{"compound": "SeBr2", "space_group": "#60", "method": "r²SCAN+rVV10", "field gradient Vzz at Br [10²¹ V/m²]": 61.48, "asymmetry η of the gradient at Br": 0.32, "quadrupole resonance frequency of ⁷⁹Br [MHz]": 233.3, "quadrupole coupling of ⁷⁹Br [MHz]": 458.9}
{"compound": "BaHf2SnO6", "space_group": "#160", "method": "r²SCAN+rVV10", "electron effective mass [m_e]": 0.82}
{"compound": "MoP3", "space_group": "#62", "method": "r²SCAN, from the Fermi surface", "mean plasma frequency [eV]": 2.71}
{"compound": "YTe", "space_group": "#194", "method": "DFT-r2SCAN", "width of the hyperbolic range of photon energy [eV]": 0.00, "chroma C*": 39, "lightness L*": 69, "redness a*": 11, "yellowness b*": 37, "least plasma energy over polarisations [eV]": 1.93}
{"compound": "RaHfS3", "space_group": "I4/mcm", "method": "DFT-HSE06", "calculated band gap [eV]": 1.8}
{"compound": "AuI", "space_group": "#67", "method": "DFT-r2SCAN", "calculated least direct gap [eV]": 2.39}
{"compound": "AuGeAs2Te5", "space_group": "P2/m", "method": "r²SCAN+rVV10", "formation energy [eV/atom]": 0.0}
{"compound": "ThIr2B2C", "space_group": "#139", "method": "DFT-r2SCAN", "phonon-limited resistivity at 300 K along the best direction in r2SCAN [μΩ cm]": 16.26, "ratio of the highest to the lowest resistivity by direction in r2SCAN": 1.1, "phonon-limited resistivity at 77 K by Ziman's formula in r2SCAN [μΩ cm]": 2.24, "rise of the phonon-limited resistivity with temperature at 300 K in r2SCAN [% per K]": 0.41, "Drude lifetime of the electrons at 300 K in r2SCAN [fs]": 16.8, "plasma energy in r2SCAN [eV]": 4.09}